{"compound": "fluorosilicate glass (SiOF) with 7% F (modelled as Si36F8O68)", "system": "one HF molecule, at one cell's lowest site, centred 2.65 Å from the nearest atom of the undisturbed glass, closest contact H to O 1.71 Å", "method": "PBE0-D3(BJ) on r²SCAN+rVV10 geometries", "remark": "not checked against measurements; the glass is a bond-switching model", "insertion energy (from the gas phase, negative when bound) [eV]": -0.40}
{"compound": "tetragonal NbAl3", "space_group": "I4/mmm, no. 139", "system": "hydrogen trapped by the aluminum vacancy, lowest-energy Al site, H coordinated by 2 Nb and 2 Al, vacancy formation energy included, H referenced to H2 gas and Al to the pure element", "method": "r²SCAN+rVV10 on rescaled r²SCAN geometries", "remark": "not checked against measurements; it has a very soft mode at the vacancy, so its vibrations are rough", "E_sol incl. r2SCAN ZPE [eV]": 2.08}
{"compound": "cubic W", "space_group": "Pm-3n, no. 223", "system": "interstitial oxygen atom (O_i), minimum-energy position, CN = 5 (O–W), via dissociation of H2O into dissolved O and free H2", "method": "r2SCAN meta-GGA", "remark": "this method missed its lab check on heats of solution", "solution energy E_sol excluding zero-point energy [eV]": 2.13, "ZPE-corrected solution energy [eV]": 1.93}
{"compound": "densified vitreous SiO2", "system": "one Kr atom, deepest energy well in a single cell, centered 2.73 Å from the closest atom of the undisturbed matrix, with a closest contact of 2.93 Å between Kr and O", "method": "r²SCAN+rVV10", "remark": "not checked against measurements; the glass is a bond-switching model", "insertion energy (from the gas phase, negative when bound) [eV]": 0.23, "zero-point correction to the dissolution energy [eV]": 0.02}